Calculated properties

We ran r²SCAN on NiPt (space group P-3m1) and found that its shear modulus is 96 GPa and its Young's modulus is 251 GPa.
We ran r²SCAN on Sc4Zr3N8 (space group R-3m) and found that its shear modulus is 152 GPa and its Young's modulus is 367 GPa.
When Co2Ir3Zn3 (space group P-6m2) is calculated with r²SCAN, the magnetic moment is 0.69 μB/atom.
When the (2-1-13) Hf7Sc6SrN14 surface (space group R-3) is calculated with r²SCAN, the surface energy is 1.56 J/m2.
In experiments on MgSe (rock-salt, Fm-3m), the electronic permittivity is 5.95. We ran r²SCAN on MgSe (space group P6_3/mmc) and found that its electronic permittivity by r2SCAN is 4.64.
We ran r²SCAN on Ac5RbP4Te2 (space group P-3m1) and found that its formation energy is -1.73 eV/atom.
When Pt2LaBaSi6 (space group P4mm) is calculated with r²SCAN, the bulk modulus is 109 GPa.
Experiment gives Ca(Er0.5Ta0.5)O3 (alloy, perovskite, P21/c) a static permittivity of 26 (ceramic, microwave frequency). We ran r²SCAN on TaErCa2O6 (space group R3) and found that its static dielectric constant is 13.7.
When TlPSeS2 (space group Immm) is calculated with r2SCAN+rVV10, the calculated band gap is 1.49 eV.
We ran r²SCAN on the (010) ordered CuIn0.5Ga0.5Se2 surface (space group Pmn2_1) and found that its surface energy is 0.19 J/m2.
We ran r²SCAN on Co24Ni5 (space group I-43m) and found that its bulk modulus is 211 GPa.
We ran r²SCAN on Ca2PbZrSi2O10 (space group P-1) and found that its shear modulus is 63 GPa and its Young's modulus is 161 GPa.